Calculated properties

Calculations on MgZn2Se2Te (Cm) with sX-LDA yield a computed electronic band gap of 2.2 eV.
Calculations on InAl2NP2 (P3m1) (under 4 GPa pressure) with r²SCAN yield a ΔV/V_0 of -3.610 %.
With PET-OMAD-S (machine-learned potential), we obtain for ScAl2N3 (I-4m2) (under 10 GPa pressure) (remark: without LO-TO splitting) an ω_max(Γ) of 777 1/cm.
With SevenNet-0 (machine-learned potential), we obtain for CaSWO6 (P3) a B_0 of 46 GPa.
With HSE06, we obtain for FrRbAg2Te2 (P-3m1) a computed electronic band gap of 1.2 eV.
With r2SCAN+D3(BJ)-ATM, we obtain for CsLi2F3 (I4/mmm) a volume of 13 Å³ per atom.
With r²SCAN, we obtain for Sc2SrSnO6 (R3) (remark: without LO-TO splitting) an ω_max(Γ) of 682 1/cm.
With GGA-PBEsol, we obtain for zirconium monogermanide (ZrGe) (Cmcm) a volume of 18 Å³ per atom.
Calculations on Cs2K2AgAuSb2 (P-1) with LDA (remark: doubtful: it includes the strain energy of another functional's geometry) yield an energy relative to the composition-weighted average of CsKAgSb and CsKAuSb in their P21/m forms of -1.396 meV/atom.
Calculations on Sc2MoAl3 (R-3m) with GGA-PBEsol yield a formation energy of -0.4 eV per atom.
With r²SCAN, we obtain for Ti2Hf2CN3 (Imm2) a volumetric mass density of 9.698 g cm⁻³, a mean nearest-neighbor separation of 2.173 angstrom, a unit-cell parameter a of 4.402 angstrom, a lattice constant b of 4.444 angstrom, a unit-cell edge length c of 8.871 angstrom and a ⟨d_NN⟩ (Hf site, 6-fold coordination) of 2.220 angstrom.
Calculations on LiFeZr2O6 (R3) with GGA-PBEsol yield an elastic stiffness coefficient c44 of 46.15 GPa, a maximum site-projected spin moment of 3.881 Bohr magnetons, a Poisson's ratio (Voigt–Reuss–Hill average) of 0.317, an isotropic aggregate V_P of 6.478 km s⁻¹, a v_t (polycrystal) of 3.355 km s⁻¹ and a Debye temperature from elastic wave velocities of 497.3 K.
With LDA, we obtain for CdHg2ZnTe2S2 (Amm2) a formation energy of -0.3 eV per atom.
Calculations on KHg2AlS4 (I222) (under 1.5 GPa pressure) with GGA-PBEsol yield a static dielectric constant κ of 11.
With vdW-DF3-opt1, we obtain for Hf3WCN3 (Amm2) (remark: doubtful: it includes the strain energy of another functional's geometry) a formation energy of -1.4 eV per atom.
Calculations on TiNH (F-43m) (on the lattice of ZrNH) with GGA-PBEsol yield a computed direct gap E_g,dir of 0.449 eV.